We ran r2SCAN+rVV10 on a free-standing (100) film of 6 cation layers cut from antipolar orthorhombic (Pbca) Hf0.5Zr0.5O2 (indexed on a 10.0 × 5.2 × 5.1 Å cell, Hf and Zr in alternate planes, with 2 HF taken up on each face per 27 Å² cell) (remark: not checked against measurements) and found that its mean bond length of F bound to 1 cation (at the surface) is 1.93 Å, its mean Bader charge of F bound to 1 cation (at the surface) is -0.71 e, its mean bond length of O bound to 4 cations (at the surface) is 2.17 Å, its mean Bader charge of O bound to 4 cations (at the surface) is -1.34 e, its mean bond length of OH bound to 2 cations (at the surface) is 2.15 Å and its mean Bader charge of OH bound to 2 cations (at the surface) is -0.66 e.